DFT results

With DFT-LDA, we obtain for In3AlP2Sb2 in P3m1, trigonal (+1% biaxial strain in the (10-10) plane) a reflectance (589 nm) of 42.47 %, a RI at 589 nm of 4.402, an extinction coefficient κ (λ = 589 nm) of 1.193, a RI at 193 nm of 0.849 and an extinction coefficient κ (λ = 193 nm) of 2.233.

Calculations on Lu3NiGa2In3 in P-62m with DFT (r2SCAN) yield an enthalpy of formation of -0.6 eV per atom.

Calculations on ScAgO2 in P3m1, trigonal with MS-PBEl (remark: doubtful) yield a hole effective mass (harmonic mean over directions) of 5.156 m_0.

Calculations on Pd5SnGa in P4/mmm, tetragonal with PET-OMAD-S (machine-learned potential) (remark: without LO-TO splitting) yield an ω_max(Γ) of 244 cm-1.

Calculations on Nb4B2GeSe in P-6m2, hexagonal with RPA@r2SCAN yield an enthalpy of formation of -0.7 eV per atom.

With DFT (r2SCAN), we obtain for Ba2Cd2As2O in I4/mmm, tetragonal a mean density of states in a window of roughly ±0.2 eV centred on E_F of 0.091 states/eV per atom.

Calculations on C15 NbCr2 in Fd-3m, cubic (+1% uniaxial strain along [110]) with TM yield a calculated band gap of 0.0 eV.

With DFT (r2SCAN), we obtain for ZrScCu in P4/nmm, tetragonal a mean density of states in a window of roughly ±0.2 eV centred on E_F of 1.114 states/eV per atom.

With HSE12, we obtain for Ni6Au2SnPb11 in Pm an atomic volume of 22 A^3/atom.

With hybrid DFT (HSE06), we obtain for aluminum tetraoxycarbide in Cmc2_1, orthorhombic a calculated band gap of 5.2 eV.

With DFT (PBEsol), we obtain for Zn2Pb2SSe2Te in Amm2 an energy at which optical absorption first reaches 10 per micrometre of 1.508 eV, a reflectance (589 nm) of 38.94 %, a RI at 589 nm of 3.662, an extinction coefficient κ (λ = 589 nm) of 1.502, a RI at 193 nm of 1.437 and an extinction coefficient κ (λ = 193 nm) of 1.798.

With hybrid DFT (HSE06), we obtain for Zr6AlCrO2 in Amm2, orthorhombic (at 2 GPa) an atomic volume of 17 A^3/atom.